Simulation summary

PET-OMat-S (machine-learned potential) predicts that Ta2NbWO8 [C2/m] has a lowest optical phonon at the zone centre (negative if imaginary) of -105.1 cm⁻¹.